Within r²SCAN, the (010) surface of Ti3Ir2NiIn2Al in Amm2 (12.6 Å film) is found to have a surface energy γ of 1.89 J/m2.
trigonal lanthanum lead iodide La2PbI2 in P-3m1 was studied in optB86b-vdW, where its lowest optical phonon frequency at Γ (imaginary shown as negative) equals 53.52 1/cm.
Neutral antisite Zr on the As sublattice (ZrAs) in hexagonal Zr4C2SbAs in P-6m2 (32-atom simulation cell) was studied in MS0, where its DOS within ~0.4 eV of EF equals 0.438 states/eV per atom.
Within r²SCAN, monoclinic La-Co-Cu compound La8CoCu2 in C2/m is found to have a cell parameter a of 19.20 Å, a b-axis length of 3.973 Å and a lattice parameter c of 8.947 Å.
Within r2SCAN+SOC, monoclinic Ba-Pt-In-Sn compound BaPt2InSn in P21/m is found to have a theoretical energy band gap of 0.00 eV.
Within HSE06, the (100) face of tetragonal Cs2SnCl2At2 in I4/mmm (slab thickness = 13.9 Å) is found to have a theoretical energy band gap of 2.44 eV.
tetragonal LiCdPSe4 in I-4 was studied in PBEsol, where its elastic stiffness coefficient c13 equals 20.13 GPa, its elastic stiffness coefficient c33 equals 30.22 GPa, its elastic stiffness coefficient c44 equals 10.35 GPa, its isotropic Poisson ratio (VRH) equals 0.340, its polycrystalline longitudinal elastic wave velocity vl equals 2.805 km/s and its polycrystalline transverse sound velocity equals 1.381 km/s.
The (10-10) face of hexagonal Sc-Zr-Zn compound ScZr2Zn6 in P6/mmm (slab thickness = 12.8 Å) was studied in r²SCAN, where its work function equals 4.47 eV.